Simulation summary

formula	space group	case	method	remark	bulk defect level (+1/0) above E_v [eV]	bulk defect level (0/-1) above E_v [eV]
hexagonal SiC	No. 186	N_Si at an a-type edge threading dislocation, 4H crystal, dislocation running along [0001], b = 1/3⟨11-20⟩, plane of glide (1-100), energetically preferred core of those found, line coverage of one defect per 10.1 Å	r²SCAN	not checked against measurements	1.35	1.81